* CdTe, Hᵢ-Hᵢ associate, 0 charge state, point group D2d: RPBE at r²SCAN's lattice hydrogen–hydrogen bond distance in the defect centre (cell of 64 sites, Brillouin zone sampled at one point) 0.749 Å
* gas-phase dissociation CrCp(OH)⁺ → CrCp + OH⁺: ωB97M-V//ωB97X-D3(BJ) (remark: not checked against measurements) dissociation energy D_0 10.87 eV
* threefold-coordinated Ge atom with one dangling bond and three Ge neighbours, near the interface between GeO₂ and Ge(001), 0.9 Å into the Ge from interface 1, total charge 0, reaction: Ge-Cl + H2O → Ge-OH + HCl: r²SCAN+rVV10 (remark: one path at one site in one model; the products have a lower arrangement; not checked against measurements) reverse activation energy 0.20 eV, ΔE_rxn 0.77 eV
* one Zr atom on suspended single-layer 1T-TiS₂ with a closest-spaced pair of V_S, one per face: HSE06+rVV10 on r²SCAN+rVV10 geometries (remark: not checked against measurements; the empty opening is metastable; at its deepest site the atom has taken the place of one Ti, which it pushed off; a lower state that displaces an atom of the sheet isn't counted) activation energy for penetration of the sheet from its lowest-energy site 1.24 eV